Q: What does r2SCAN+U give for monoclinic Ca₁₂Co₇ScO₂₄ in C2?
A: The atomic volume is 11 Å³/atom.

Task: estimate the r2SCAN result for CuAgAu3 in C2/m.
Answer: n(Cu 3d) per atom summed over filled states 9.8, copper 3d band centre (filled states only, Fermi level at zero) -2.32 eV, n(Ag 4d) per atom summed over filled states 9.9, silver 4d band centre (filled states only, Fermi level at zero) -4.78 eV, n(Au 5d) per atom summed over filled states 9.8 and gold 5d band centre (filled states only, Fermi level at zero) -4.39 eV

Task: estimate the r2SCAN result for orthorhombic CuNiCoS₄ in Imma.
Answer: Cu 3d partial density of states at the Fermi level per eV per Cu atom 0.27, Ni 3d partial density of states at the Fermi level per eV per Ni atom 0.42, Co 3d partial density of states at the Fermi level per eV per Co atom 0.12 and S 3p partial density of states at the Fermi level per eV per S atom 0.31

Q: What does r2SCAN give for Zr3Ni4Al2 in C2/m?
A: The reflectance at 450 nm is 49 %, the reflectance at 550 nm is 54 %, the reflectance at 633 nm is 56 % and the reflectance at 650 nm is 56 %.

Q: What does r2SCAN+rVV10 give for monoclinic AuGe₂Se₂ in C2/m (remark: elastically unstable)?
A: The C44 is -9.6 GPa, the C55 is 15.5 GPa, the C66 is 4.8 GPa, the C15 is -1.6 GPa, the C25 is 3.4 GPa and the C35 is -4.5 GPa.

Task: estimate the r2SCAN+rVV10 result for trigonal Y₂SiI₂ in P3̄m1.
Answer: average Y Bader charge 1.78 e, average Si Bader charge -2.13 e and average I Bader charge -0.71 e

Q: What does r2SCAN give for tetragonal TiVZn₂ in P4/mmm?
A: The DOS at the Fermi level is 0.62 per eV per atom.

Q: What does r2SCAN+rVV10 give for rhombohedral Ge₂TeI₂ in R3̄m?
A: The calculated band gap is 1.3 eV.